DFT results

Within r²SCAN+rVV10, CsNiUSe3 (Cmcm) is found to have a plasma frequency of 1.28 eV, a rms Fermi velocity of 2.39 ×10⁵ m/s, a resistivity times mean free path of 73.7 ×10⁻¹⁶ Ω m², a lowest plasma frequency of 0.09 eV, a highest plasma frequency of 2.04 eV and a resistivity times mean free path along best axis of 29.1 ×10⁻¹⁶ Ω m².
Within r2SCAN meta-GGA, La₅Pt₂Ge₅ (#12) is found to have an electrons per atom (filled shells, Ge 4s) of 1.4, a band centre from the Fermi level (filled shells, Ge 4s) of -8.03 eV, an electrons per atom (filled shells, Ge 4p) of 2.9 and a band centre from the Fermi level (filled shells, Ge 4p) of -1.92 eV.
Within r²SCAN+U, SrNpHfO₆ (#163) is found to have an electrons per atom (filled shells, Np 6d) of 1.6, a band centre from the valence band top (filled shells, Np 6d) of -3.32 eV, an electrons per atom (filled shells, Np 5f) of 3.5, a band centre from the valence band top (filled shells, Np 5f) of -1.41 eV, an electrons per atom (filled shells, Hf 5d) of 1.7 and a band centre from the valence band top (filled shells, Hf 5d) of -2.91 eV.
Li3Ti2V2O8 (C2/m) was studied in r²SCAN+U, where its magnetic moment equals 0.0 μB/atom.
Ti3Cu3O (Fd-3m) was studied in r2SCAN meta-GGA, where its unscreened plasma energy of free electrons equals 2.67 eV, its plasmonic quality −ε1/ε2 at 633 nm equals 0.12, its sunlight absorbed by an opaque piece equals 41 %, its daylight through a 10 nm film equals 26 % and its mean interband ε2 from 800 to 2500 nm equals 45.
Within r2SCAN meta-GGA, TiNbC (#166) is found to have a reflectance (450 nm) of 48 %, a reflectance (550 nm) of 48 %, a reflectance (633 nm) of 50 % and a reflectance (650 nm) of 50 %.
MnRh₂Se₄ (#227) was studied in r2SCAN meta-GGA, where its Neel temperature equals 230 K, its mean field temperature equals 262 K, its Curie Weiss temperature equals -200 K and its magnon bandwidth equals 29 meV.
Within r2SCAN meta-GGA, TbCoC₂ (#38) is found to have an absorption of a small sphere in water (400 to 700 nm) of 13 μm²/μm³ and an absorption of a small sphere in water (700 to 1350 nm) of 8.0 μm²/μm³.
D03-ordered CrFe₃ was studied in r2SCAN meta-GGA, where its permittivity at 633 nm (ε1) equals -0.08 and its permittivity at 633 nm (ε2) equals 32.
Within r2SCAN meta-GGA, Ba3Zn2Sn2 (C2/m) is found to have an electrons per atom (filled shells, Ba 5p) of 6.0, a band centre from the Fermi level (filled shells, Ba 5p) of -14.08 eV, an electrons per atom (filled shells, Zn 3d) of 10, a band centre from the Fermi level (filled shells, Zn 3d) of -7.41 eV, an electrons per atom (filled shells, Sn 5s) of 1.7 and a band centre from the Fermi level (filled shells, Sn 5s) of -6.89 eV.
Within r2SCAN meta-GGA, Zn₄Al₃ (#12) is found to have an interband ε2 (3 eV) of 9.6 and an interband ε2 (5 eV) of 1.7.
Within r2SCAN meta-GGA, CeCuInS₃ (#63) is found to have a nearest neighbours (Cu–S) of 2.29 Å, a nearest neighbours (Ce–S) of 2.73 Å and a nearest neighbours (In–S) of 3.22 Å.